Calculated properties

pristine Mo(100) after an uptake of 2.5 F atoms nm⁻², recoil ejection of F from the surface, outermost F atom with 2 F-Mo bonds to the surface, recoil along the outward surface normal, 0.79 nm² cell, 0 K
functional: r2SCAN molecular dynamics
remark: this method missed its lab check on differences between elements' cohesive energies; the fragment may still share charge with the slab where its flight was stopped
recoil ejection threshold: 5.73 eV
recoil threshold in units of the frozen-atom removal energy: 1.02

bare monoclinic HfO2(001), F atom (in F4Mo; bonded to Mo; F-Mo 1.86 Å) of reacted MoF6 (split into F4Mo (on Hf and O) and 2 × F (on Hf)), coverage 0.95 per nm²
functional: PBEsol ΔSCF on r2SCAN+rVV10 geometries
remark: its lab check passed, but had no case like this; the surface is metastable, as it has a lower form; other products may be lower
EB(F 1s) (adsorbate-free surface E_vac = 0, calibrated to one experimental line): 690.68 eV

regular Si-Si bond with added H and OH near the interface of Si4O5N2 on Si(001), within non-crystalline Si4O5N2, 0.1 Å from interface no. 2
functional: HISS
remark: one site in one model; a lower state of another sort isn't counted; a lower structure may be missing; its depth differs with its charge; not checked against measurements
binding energy (positive if bound) relative to a free H atom and a free OH radical (charge 0 before and after): 5.52 eV
binding energy (positive if bound) relative to a free H atom and a free OH radical (Fermi level at the VBM of Si): 5.52 eV
binding energy (positive if bound) relative to a free H atom and a free OH radical (Fermi level at mid-gap of Si): 5.52 eV
binding energy (positive if bound) relative to a free H atom and a free OH radical (Fermi level at the CBM of Si): 5.52 eV

amorphous In-Ga oxide (In:Ga = 1:1), O atom (bonded to 1 In and 2 Ga; 2.78 Å from the defect) at interstitial H (charge -1; as a hydroxyl; nearest metals Ga at 2.3 Å, Ga at 2.6 Å, In at 2.6 Å, Ga at 2.6 Å and In at 2.7 Å)
functional: r2SCAN meta-GGA
remark: not checked against measurements; a learned potential made the glass; metals trap two of the electrons, and in HSE06 such forms are almost never as stable as charge +1; includes a lasting rearrangement of the glass; without the cell's charged background, about 0.2 eV higher per unit of positive charge; with the core hole its sign may differ
O 1s binding energy shift without final-state effects, relative to the O average in the defect-free film: 0.45 eV
initial-state O 1s core-level binding energy shift relative to the same atom in the defect-free structure: 0.34 eV

the reaction Rh(MeCp)(chd)* → Rh(cyclo[CH2CHCHCHCHCH])(MeCp)* + H* on Rh(211) precovered with 1.7 (MeCp) per nm², 1.78 nm² cell, chd: 1,3-cyclohexadiene
functional: r2SCAN+rVV10//rev-vdW-DF2
remark: the same calculation in rev-vdW-DF2 missed its lab check on clean surfaces' barriers; the layer has a lower arrangement that the search missed; the barrier may be too high, as the path starts above the reactants' lowest state; the saddle has no imaginary mode on a rigid slab; DFT didn't follow the whole path; the slab's lower magnetic state isn't used; the clean surface's value is doubtful
difference in gas-referenced transition-state energy between the covered and clean surfaces (covered − clean): 1.48 eV

cubic yttrium oxide [No. 206], complex formed by Ca incorporated on the Y sublattice and an interstitial H atom, q = 0, Y site (6 × O, 2.28 Å)
functional: r2SCAN meta-GGA
QTAIM charge of a single O atom 1.4 Å away from the defect centre: -1.43 e
QTAIM charge of a single O atom 2.2 Å away from the defect centre: -1.46 e
QTAIM charge of a single O atom 2.3 Å away from the defect centre: -1.46 e
QTAIM charge of a single Y atom 2.9 Å away from the defect centre: 2.20 e
average Bader charge of 2 O atoms 2.9 Å from the defect center: -1.46 e
QTAIM charge of a single O atom 3.0 Å away from the defect centre: -1.47 e

H at an interstitial site in amorphous Ga-Zn oxide (Ga:Zn = 1:5 at. ratio)
functional: HSE06 hybrid DFT
remark: a learned potential made the glass; not checked against measurements; the RPA puts such levels lower in energy
between-sample standard deviation of the +1/-1 thermodynamic transition level, with each charge state at its energetically most favorable site and the -1 state restricted to the hydride: 0.14 eV

SiH3N(CH3)2_ad on the Si termination of tetragonal MoSi2(112) already bearing I adatoms at an areal density of 5.6 nm⁻², 1.24 nm² of surface per periodic cell
functional: optB88-vdW//rev-vdW-DF2
remark: the same calculation in rev-vdW-DF2 missed its lab check on clean surfaces; the surface itself rearranges; the layer rearranges into a higher form than its reference, and a lower one may exist; the search may have missed a lower arrangement of the layer
ΔE_ads (negative for stable adsorption): -0.40 eV
change in adsorption energy relative to the clean surface (positive = weaker binding): 0.90 eV

transition state of the gas-phase ligand exchange SiH(N(CH3)2)3 + BH3 → SiH2(N(CH3)2)2 + BH2N(CH3)2, singlet pathway
functional: ωB97X-D3(BJ)
abs(ν_imag): 145 cm⁻¹
additional inter-reactant Si–B bond distance: 2.39 Å
Mayer bond index of the additional Si–B bond joining the two reactants: 0.23
sum of Hirshfeld charges on the atoms of the first reactant: 0.15 e

monoclinic HfO2(001) film with Ti3AlC(001) top and bottom electrodes, C atom (bonded to 5 Ti at 2.00 to 2.17 Å; 2.1 Å from the defect's centre; 2.0 Å into the electrode from the electrode's outer plane) at a Ti vacancy (4.1 Å into the electrode from the electrode's outer plane) in a stack
functional: LAK ΔSCF on r2SCAN geometries
remark: atoms' shifts narrowly missed their lab check; one small model of the interface; the stack's own moments are left out
C 1s core-electron binding energy (CEBE) from the Fermi level, with one-line calibration to experiment: 281.57 eV
C 1s core-level shift relative to the mean binding energy inside the defect-free electrode: -0.44 eV

Ni-for-Sc substitution at the Σ3 (112)[1-10] STGB of L1_2 Al3Sc, solute coverage of one atom per 1.64 nm²
functional: r2SCAN meta-GGA
remark: not checked against measurements; the host has moments that may be an artifact; the cut leaves faces that lie above the crystal's plain ones
Rice-Wang change in work of separation per solute atom, solute left in its as-cleaved position (negative if embrittling): -0.37 eV
ΔW_sep (solute at its as-cleaved surface site): -0.04 J/m²
free-surface segregation energy ΔE_seg^FS in Al3Sc, relative to the solute on a substitutional bulk site, with the solute where cleavage leaves it (negative = segregation favored): -1.49 eV

amorphous In-Ga oxide (In:Ga = 1:5), O atom (bonded to 1 In and 2 Ga at 1.87 to 2.12 Å), defect-free, quenched sample 6
functional: r2SCAN meta-GGA
remark: such values missed their lab check; a learned potential made the glass
NQCC C_Q for ¹⁷O: 5.49 MHz
EFG tensor asymmetry: 0.31

rutile titanium dioxide [No. 136], Au incorporated on the Ti sublattice, charge -3, atom: Ti with 6 O at 1.82 to 2.01 Å, 3.6 Å from the defect
functional: r2SCAN ΔSCF
remark: such values missed their lab check, which had only other elements; less sure, as charge may have moved towards the hole
Ti 2p binding energy shift with respect to the pristine bulk: -0.92 eV
core-hole screening component of the titanium 2p XPS chemical shift vs. the defect-free crystal: -0.49 eV

reaction Co(Me-amd)2* → Co(CH3NC(CH2)NCH3)(Me-amd)* + H* on Si-terminated CoSi2(111) precovered with 8.1 Cl per nm², 1.49 nm² cell, Me-amd: N,N'-dimethylacetamidinate
functional: rev-vdW-DF2
remark: this method missed its lab check on clean surfaces' barriers; the surface itself rearranges
ETS relative to the gas-phase reactant: 0.76 eV

gaseous HfF2(NH3), name: amminedifluorohafnium
functional: binary-encounter-Bethe (BEB) theory on G0W0 levels//ωB97X-D3(BJ)
remark: not checked against measurements; the spin-orbit correction may lower a closed shell slightly too much
total electron-impact ionization cross section at 50 eV: 10.5 Å²
total electron-impact ionization cross section at 70 eV: 11.1 Å²
total electron-impact ionization cross section at 100 eV: 10.9 Å²
total electron-impact ionization cross section at 200 eV: 8.94 Å²
total electron-impact ionization cross section at 500 eV: 5.47 Å²
total electron-impact ionization cross section at 1000 eV: 3.38 Å²

amorphous In-Ga-Zn oxide (In:Ga:Zn = 3:2:1), 12 O atoms (those within 4 Å of the defect) at an O vacancy (charge +2; the missing O was bonded to 1 In, 1 Ga and 1 Zn; nearest metals Ga at 2.1 Å, Zn at 2.1 Å, In at 2.2 Å, Ga at 3.1 Å and Ga at 3.3 Å)
functional: r2SCAN meta-GGA
remark: not checked against measurements; a learned potential made the glass; without the cell's charged background, about 0.2 eV higher per unit of positive charge
mean initial-state chemical shift in O 1s binding energy with respect to the same sites in the defect-free host: 0.32 eV